DFT results

1. monoclinic titanium tin tungsten oxide TiSnWO₇ (P2₁/c): HSE06 calculated least direct gap 2.94 eV, calculated band gap with spin-orbit coupling 2.95 eV
2. FeGaSiO5 (Pnma): r²SCAN density 4.20 g/cm³, energy above competing phases 50 meV/atom, cohesive energy 5.56 eV/atom